Simulation summary

Task: estimate the r2SCAN+rVV10 result for the band of the rock of SiH3 bonded to Ge (4 modes per cell) at the reacting site after the step Si2H6(g) → SiH3* + SiH3* (at two bonded surface atoms (bare Ge and bare Ge)) on Si(110) slab with H atoms on the remaining surface sites (cell covering 1.3 square nanometres) (remark: the product may have lower forms).
Answer: harmonic frequency ω of the band's lowest-frequency mode 501 cm⁻¹ and maximum harmonic wavenumber among the band's modes 528 cm⁻¹

Q: What does r2SCAN+rVV10 give for the band of the antisymmetric C-H stretch of CH3 bonded to Si (2 modes per cell) at the reacting site after the step O-H* + SiMe2(NMe2)2 → O-SiMe(NMe2)2* + CH4 on α-cristobalite SiO2(101) with 4.9 single silanols per nm² (1.6 nm² cell) (remark: such values missed their lab check in r2SCAN+rVV10; the product may have lower forms)?
A: The harmonic frequency ω of the band's lowest-frequency mode is 3090 cm⁻¹ and the maximum harmonic wavenumber among the band's modes is 3099 cm⁻¹.